Calculated properties

The recoil ejection of F from the surface of fluorinated monoclinic HfO2(001), with 7.6 bridging F per nm², then modified (added HF: 0.9 per nm²) (individual trajectory of fluorine recoiling perpendicularly outward from the very top of the slab, initial kinetic energy 8.155 eV, 1 F–Hf bond to the surface, 0 K, 1.06 nm² cell) was studied in r²SCAN molecular dynamics (remark: the fragment may still share charge with the slab where its flight was stopped), where its force pulling the F back (at 58.06 fs) equals 0.41 eV/Å.
Within r²SCAN molecular dynamics, the recoil ejection of F from the surface of initially bare cubic TaN(100), then modified (added F: 5.2 per nm²) (kick along the outward normal to the F atom, which has 1 F-Ta bond to the surface and is outermost, 0.77 nm² cell at 0 K, one trajectory after a recoil of 6.21 eV) (remark: the fragment may still share charge with the slab where its flight was stopped) is found to have a force pulling the F back (at 7.09 fs) of 3.59 eV/Å, a force pulling the F back (at 15.59 fs) of 2.65 eV/Å, a force pulling the F back (at 24.29 fs) of 1.67 eV/Å, a force pulling the F back (at 36.88 fs) of 0.66 eV/Å and a force pulling the F back (at 51.23 fs) of 0.33 eV/Å.